With ωB97X-D3(BJ), we obtain for gaseous YF3⁻ (doublet, anion of: yttrium trifluoride) a centre-to-ligand Y–F distance of 2.047 angstrom, a smallest F–Y–F valence angle of 109 ° and a widest angle at yttrium between two Y–F bonds of 110 °. With ωB97X-D3(BJ), we obtain for gaseous YF (name: yttrium monofluoride) an interatomic distance d(Y-F) of 1.942 angstrom.